| crystal | case | theory | remark | ¹⁷O QCC (C_Q) [MHz] |
|---|---|---|---|---|
| a-InGaZnO4 at a low density of 5.24 g/cm³ | O atom (bonded to 1 Ga and 2 Zn; 3.74 Å from the defect) at interstitial H (charge -1; as H on metal; nearest metals Zn at 1.7 Å, Zn at 1.8 Å, Zn at 3.5 Å, Ga at 3.6 Å and In at 3.7 Å) | HSE06 on r²SCAN geometries | such values missed their lab check; a learned potential made the glass; usually not the lowest form at this charge; includes a lasting rearrangement of the glass | 4.61 |